First-principles data

According to SevenNet-l3i5 (machine-learned potential), Au2PbSb in P4/mmm has a formation energy of -0.04 eV/atom.
According to r2SCAN-L, ordered Zr$_{0.2}$Ti$_{0.8}$Se$_{2}$ in P$\bar{3}$m1, trigonal has a N(E) within ~0.4 eV of E$_{F}$ of 0.327 states/eV per atom.
At the HSE06+BSE level, 3C-aluminium nitride (applied [110]–[001] shear of +3%) shows a RI at 589 nm (incl. excitons) of 2.272. Experimentally, unstrained AlN (wurtzite, P63mc) has a refractive index of 2.2 (300 K).
According to r2SCAN, TiMnO$_{3}$ (titanium manganese oxide) in R3c, rhombohedral (-2.4% equibiaxial strain in (0001)) has a strain along the (0001) plane normal of 2.389 %.
At the rev-vdW-DF2 level, TiPtS$_{4}$ (titanium platinum sulfide) in P2/m, monoclinic shows a calculated band gap of 0.35 eV.
At the r2SCAN level, ordered Sc$_{0.75}$Al$_{0.125}$Ga$_{0.125}$N in C2, monoclinic shows a density of 4.573 g/cm3, an average nearest-neighbour interatomic distance of 2.175 Å, a lattice parameter a of 10.80 Å, a lattice parameter b of 6.280 Å, a cell length c of 5.421 Å and a β angle of the conventional unit cell of 109.2 degrees.
At the WC level, Sr2YRuO6 in C2/m shows a formation energy of -2.54 eV/atom.
At the r2SCAN-L level, Mg2CuScS4 in Pmm2 (remark: doubtful: it includes the strain energy of another functional's geometry) shows a configurational energy (I$\bar{4}$2m ordering taken as zero) of 49.08 meV/atom.